Computed values

| Crystal | Space group | System | Functional | Remark | Surface energy [J/m2] |
|---|---|---|---|---|---|
| Sn2BiSbSe5 | #8 | (010) facet, 8.8-Å-thick slab | r²SCAN | - | 0.2 |
| CdAlSbS | #160 | (11-20) facet, 6.4-Å-thick slab | HSE06 | - | 0.5 |
| ScHf4N4 | #87 | (001) facet, 9.0-Å-thick slab | r²SCAN+D3(BJ)-ATM+SOC | doubtful: it includes the strain energy of another functional's geometry | 1.9 |
| Rb2HOBr | #11 | (010) facet, 11.0-Å-thick slab | HSE06 | - | 0.2 |
| Zn2STe | R3m | (11-20) surface, 4.0 Å film | SCAN | doubtful: it includes the strain energy of another functional's geometry | 0.2 |
| Nb5WMn4 | #123 | (110) facet, 4.3-Å-thick slab | SevenNet-0 (machine-learned potential) | - | 2.5 |
| FeCo3 | #166 | (11-20) facet, 7.4-Å-thick slab | SevenNet-0 (machine-learned potential) | - | 2.3 |
| La4HfAs5 | #79 | (100) facet, 14.1-Å-thick slab | HISS | doubtful: it includes the strain energy of another functional's geometry | 0.9 |
| SrIn2Bi | Pmmn | (100) surface, 4.9 Å film | HSE06 | doubtful: it includes the strain energy of another functional's geometry | 0.4 |
| AgCu3 | #123 | (110) facet, 9.5-Å-thick slab | EAM (force field) | - | 1.2 |
| Zr2TaFe | #99 | (110) facet, 10.9-Å-thick slab | LDA | doubtful: it includes the strain energy of another functional's geometry | 2.2 |
| ordered Hf0.5Zr1.5S3 | #12 | (010) facet, 10.7-Å-thick slab | r²SCAN | - | 0.7 |
| VMoMnFeAl | #160 | (11-20) facet, 8.1-Å-thick slab | OFR2 | doubtful: it includes the strain energy of another functional's geometry | 2.8 |
| BaCaS2 | P63/mmc | (11-20) surface, 4.2 Å film | r²SCAN+rVV10+SOC | - | 0.7 |
| PdAuSn6Sb2 | #5 | (100) facet, 5.8-Å-thick slab | PET-MAD-S 1.6 (machine-learned potential) | doubtful: the cells may differ in a second way, such as a distortion that only some of them made, so their differences needn't come from the stated change | 0.3 |
| Co2Pt2Cu | #44 | (110) facet, 8.5-Å-thick slab | PBEsol | - | 1.9 |